Calculated properties

CuPtS₂Sb [Cmc2₁, no. 36] was studied in PET-OMat-S (machine-learned potential), where its modulus of rigidity (Hill average) equals 38.40 GPa, its VRH-averaged elastic modulus E equals 101.3 GPa, its Voigt-Reuss-Hill Poisson ratio ν_VRH equals 0.318, its longitudinal wave velocity of the polycrystalline aggregate equals 4.361 km s⁻¹, its transverse sound velocity vt of the polycrystalline aggregate equals 2.251 km s⁻¹ and its Debye temperature from elastic constants equals 278.9 K.